{"formula": "Mg4In3 (0001)", "sg": "P6_3/m", "case": "7.9 Å film", "xc": "LDA", "remark": "doubtful", "average DOS within approximately ±0.2 eV of the Fermi level [states/eV per atom]": 0.408}